rhombohedral Y₂MnCo₃ in R3̄m, No. 166, (101̄1)-oriented surface by r2SCAN (remark: perhaps lowered by a distortion) -> surface formation energy 1.4 J/m^2
LiGe in Cmcm by r2SCAN -> transport spin polarisation P_t (negative for minority spin) 0.00 %, ω_p,min over all directions 3.80 eV, ω_p (maximum over directions) 6.18 eV, bulk resistivity times mean free path, ρ_0λ 16.8 10⁻¹⁶ Ω m², ρλ figure of merit along the optimum axis 12.1 10⁻¹⁶ Ω m², ρλ along the worst axis 29.9 10⁻¹⁶ Ω m²
Ca5Fe2N4 in P4/ncc, (110) surface by r2SCAN -> surface formation energy 1.0 J/m^2
tetragonal KSr₃Hf₂Nb₂O₁₂ in P4̄m2, No. 115, temperature: 300 by PET-OMAD, anharmonic (SCPH), static frequency at 300 K, on a structure that the potential relaxed and DFT didn't -> static SCPH frequency of the lowest zone-center optical mode at 300 K using an MLIP -37 cm^-1
monoclinic Si₃F₁₀ in Pm, No. 6, gap: HSE06, wavelength: 589, thickness: 500 by an independent-particle absorption spectrum (r2SCAN, shifted to HSE06's gap) -> calculated absorption onset relative to the band gap 0.00 eV, n at 589 nm 1.36, birefringence Δn at 589 nm 0.184
LiCrO2 in Pnma, (101) surface by r2SCAN+rVV10 -> ionization potential 3.1 eV
hexagonal InBO₂ in P6̄m2, No. 187 by r2SCAN+rVV10 with independent particles and HSE06's gap, at long wavelengths -> Δn(ω→0) in the IPA 0.580, static refractive index in the independent-particle approximation 2.46
orthorhombic K₂NaSbSeS₃ in Pnma, No. 62 by r2SCAN+rVV10 -> net spin moment 0.0 μ_B/atom
trigonal BaZn₂Sb₂ in P3̄m1, No. 164 by r2SCAN -> calculated density 5.84 g/cc, energy relative to competing phases 42 meV atom⁻¹, cohesive energy per atom 2.64 eV per atom
orthorhombic Y₅In₂O₂ in Imma, No. 74 by r2SCAN -> electrical resistivity of a square nanowire 8 nm wide at 300 K (r2SCAN, with any SOC correction) 89.8 uOhm cm, Drude transport lifetime τ_tr at T = 300 K 12.0 fs, r2SCAN Ziman electron-phonon resistivity at 77 K, SOC-corrected where applicable 20.49 uOhm cm, Drude plasma frequency calculated with r2SCAN 1.92 eV, r2SCAN phonon-limited temperature coefficient of resistivity α at 300 K with any correction for spin-orbit coupling 0.360 % per K, r2SCAN electrical resistivity anisotropy ratio (max/min, including any SOC correction) 2.31
orthorhombic RbZnBrCl₂ in Pnma, No. 62 by r2SCAN -> calculated direct band gap 3.64 eV
Bi2VTe4 in R-3m by r2SCAN+rVV10 (remark: the magnetic order is undecided) -> maximum magnetic moment on an individual atom 2.70 Bohr magnetons, μ_0M 0.16 T, energy change from FM to the most stable non-FM ordering 0.0 meV per magnetic atom
rhombohedral YBiZrO₅ in R3m, No. 160 by r2SCAN+rVV10 -> formation energy -3.0 eV per atom
α-GaN, carriers: holes by PBEsol, with HSE06's band energies -> hole mobility along the highest-mobility axis (full matrix elements) 67 cm2/V·s, in-plane hole mobility (ab plane of a tetragonal, trigonal or hexagonal crystal) 67 cm2/V·s, μ_h along c (tetragonal, trigonal or hexagonal) 49 cm2/V·s, hole weighted mobility μ_w (mobility × DOS mass^(3/2)) 180 cm2/V·s, hole momentum relaxation time 53 fs, absolute value of the Seebeck coefficient S at p = 10¹⁸ cm⁻³ (p-type, same model) 560 uV/K
Na8Li(CN2)3(N3)3 in Pm-3m, (100) surface by r2SCAN -> surface formation energy 0.6 J/m^2
Ta3Al in Pm-3n by r2SCAN -> rigidity modulus 38 GPa, E-modulus 107 GPa
Ti7GeO16 in Pmmm by HSE06, of the electrons alone, at long wavelengths -> refractive index anisotropy (Δn) 0.205, RI 2.398
ZrNb2C3 in Immm by r2SCAN -> mean atomic volume 12 Å³ per atom
trigonal Cs₂Se₆O₁₂(SeO₄) in P3, No. 143 by r2SCAN -> rigidity modulus 6 GPa, E-modulus 16 GPa
tetragonal scheelite BiVO₄ in I4₁/a, No. 88 by r2SCAN -> rigidity modulus 47 GPa, E-modulus 126 GPa
Ba5Sb3 in P63/mcm by Meep, on r2SCAN with the gap of HSE06 -> ER of the wire-grid polarizer (WGP) at 365 nm 22.7 dB, optical transmission through the wire-grid polarizer (WGP) at 365 nm 66 %
CsGa2F6 in Fd-3m by r2SCAN -> mean atomic volume 16 Å³ per atom
rhombohedral MgHf(BO₃)₂ in R3̄, No. 148 by r2SCAN+rVV10 -> formation energy -3.1 eV per atom
monoclinic BaSe₂ in C2/c, No. 15 by r2SCANh -> net spin moment 0.0 μ_B/atom